First-principles data

According to SevenNet-0 (machine-learned potential), CaCu2SiS4 in I-42m has an atomic volume of 19.8 Å³ per atom.
At the PET-MAD-S 1.6+D3(BJ) (machine-learned potential) level, AgCd2AlTe4 in I-42m shows a compression modulus of 44 GPa.